Simulation summary

InGa2AlO6 (Cm)
functional: DFT-r2SCAN
hole effective mass (harmonic mean over directions): 2.890 mₑ

Ge5 S3 Se5 Sn3 (Pm, No. 6)
functional: DFT (LDA)
hole effective mass (harmonic mean over directions): 0.362 mₑ

O4 Si1 Ti1 (F-43m, No. 216)
functional: r2SCAN+D3(BJ)-ATM
remark: doubtful
hole effective mass (harmonic mean over directions): 1.651 mₑ

Cs4Te5Se (Cm)
functional: PW91
hole effective mass (harmonic mean over directions): 1.853 mₑ

yttrium scandium aluminum oxide YScAl2O6 (R32, No. 155)
functional: RPBE
hole effective mass (harmonic mean over directions): 0.951 mₑ

indium gallium aluminum phosphide InGa2Al3P6 (P31m, No. 157)
functional: DFT-PBE
hole effective mass (harmonic mean over directions): 0.305 mₑ
isotropic shear modulus μ (Hill approximation): 44.21 GPa
E_VRH: 111.2 GPa
frequency of the highest optical mode at Γ in the computed cell: 411.1 cm-1
ΔE_mix vs. P3m1 GaAlP2 and P3m1 InAlP2: -4.762 meV atom⁻¹
VRH Poisson's ratio: 0.258

monoclinic InSe, two-dimensional crystal, 4 layers thick
functional: DFT (LDA)
hole effective mass (harmonic mean over directions): 1.006 mₑ

Ga3 Ge4 Te4 Tl1 (Cm, No. 8), two-dimensional crystal, layer count 1
functional: PBE+D3(BJ)
hole effective mass (harmonic mean over directions): 0.214 mₑ

Ge1 Sb2 Se2 Te2 (R3m, No. 160)
functional: PW91
remark: doubtful: the gap is so narrow that the bands may be inverted
hole effective mass (harmonic mean over directions): 0.733 mₑ

Bi1 Br2 O2 Sb1 (Imma, No. 74)
functional: PBE+D3(BJ)
hole effective mass (harmonic mean over directions): 1.267 mₑ
isotropic shear modulus μ (Hill approximation): 24.23 GPa
E_VRH: 60.57 GPa
frequency of the highest optical mode at Γ in the computed cell: 489.5 cm-1
ΔE_mix vs. P4/nmm BiOBr and P4/nmm SbOBr: -14.30 meV atom⁻¹
VRH Poisson's ratio: 0.250

Ge1 N8 Si2 Sn3 (Pm, No. 6)
functional: PW91
remark: doubtful
hole effective mass (harmonic mean over directions): 9.070 mₑ

Cd2 Mg4 S1 Se2 Te3 (Cm, No. 8)
functional: DFT-PBE
remark: doubtful
hole effective mass (harmonic mean over directions): 0.488 mₑ

Hf1 N2 O1 Ti1 (Cc, No. 9)
functional: DFT-PBE
remark: doubtful
hole effective mass (harmonic mean over directions): 1.687 mₑ

Al1 As3 In4 P2 (I-4m2, No. 119)
functional: PBE+D3
hole effective mass (harmonic mean over directions): 0.090 mₑ

cesium rubidium cadmium fluoride CsRbCd2F6 (Fm-3m, No. 225)
functional: DFT-PBE
remark: doubtful
hole effective mass (harmonic mean over directions): 1.014 mₑ

lanthanum yttrium aluminum oxide LaYAl2O6 (R32, No. 155)
functional: revPBE
remark: doubtful
hole effective mass (harmonic mean over directions): 1.015 mₑ